Q: What does HSE06 ΔSCF on r²SCAN+rVV10 geometries give for a C atom (in C2H5; bonded to 3 H and C) of reacted C2H4 (turned into C2H5 (with H from the slab, on Si)) on hydrogen-terminated silicon (110) with one hydrogen atom on each outermost silicon atom (adsorption density 0.80 nm⁻²) (remark: other products may be lower)?
A: The C 1s core ionization energy (relative to the vacuum level of the surface with no adsorbate, calibrated using one experimental peak) is 289.43 eV.

Task: estimate the PBEsol result for As on N's site in BN (F-43m) (neutral).
Answer: onsite force constant Φii of the arsenic atom along any direction 48.7 eV/Å²